compound; space group; system; theory; remark; result; measured
ZrSnS3Se; Cm; neutral Se vacancy, 36-atom cell, from the pure elements; HSE06+D3(BJ); doubtful: it includes the strain energy of another functional's geometry; defect formation energy 1.76 eV; -
rhombohedral La2CuAl6Si4; R-3m, #166; -; r²SCAN; -; N(E) within ~0.4 eV of E_F 0.272 states/eV per atom; -
tetragonal WIr5Al4; P4/mmm, #123; (110) facet, slab thickness = 8.2 Å; rev-vdW-DF2; -; computed electronic band gap 0.00 eV; -
monoclinic ordered PtS0.25Se1.5Te0.25; Cm, #8; neutral vacant selenium site (site 4 of 6), 24-site supercell, all Δμ = 0 relative to the elemental phases; HSE06; doubtful: it includes the strain energy of another functional's geometry; defect formation energy 1.75 eV; -
orthorhombic Ag5Cu4; Fmmm, #69; (010) facet, slab thickness = 8.1 Å; PBEsol; -; work function φ 4.47 eV; -
cubic Fr2AgBiCl6; Fm-3m, #225; neutral vacant chlorine site, 30-atom host supercell; r²SCAN; -; "total magnetic moment per cell 1 μB; max. atomic spin moment m_s 0.349 μB"; -
hexagonal LaZnIn; P63mc, #186; -; HSE06; -; N(E) within ~0.4 eV of E_F 0.181 states/eV per atom; -
anti-PbCl2-type Cs2S; -; neutral vacant cesium site (4-fold site), 48-atom host supercell; optB88-vdW; -; "computed widest band gap in the vicinity of the Fermi level 2.149 eV; computed gap between the highest occupied and lowest unoccupied levels 0.000 eV"; -
orthorhombic FePd3Cu; Cmcm, #63; (100) facet, slab thickness = 3.9 Å; HISS; -; "N(E) within ~0.2 eV of E_F 0.308 states/eV per atom; max. atomic spin moment m_s 3.595 μB"; -
orthorhombic ordered Hf0.5Ti0.5SiO4; Immm, #71; neutral vacant oxygen site (next to 1 Hf, 1 Si and 1 Ti), 48-atom host supercell; MGGAC; doubtful; "total magnetic moment per cell 0.203 μB; max. atomic spin moment m_s 0.586 μB"; -
tetragonal Ba2YO3F; P4/nmm, #129; (100) facet, slab thickness = 6.5 Å; TM; -; E_vac − E_CBM 1.36 eV; -
CuI; P-3m1; sheet, 3 layers; rVV10; -; computed electronic band gap 1.51 eV; bulk CuI (F-43m): band gap = 3.0 eV